- Ba$_{3}$AsPO$_{8}$ (No. 160), uniaxial strain ε = +4.5% along [0001]: DFT (r2SCAN) m$_{h}$* (harmonic average over directions) 2.908 m₀, uniaxial stress (tension positive) 4.581 GPa
- In$_{3}$AlO$_{6}$ (No. 146): DFT (PBEsol) (remark: doubtful) m$_{h}$* (harmonic average over directions) 2.501 m₀